| Formula | Method | Remark | W_sep [J m⁻²] |
|---|---|---|---|
| LiZn (111) grown on HfO2 (010) [Pbca] | r²SCAN+rVV10 | this method failed a lab check: work of separation | 1.28 |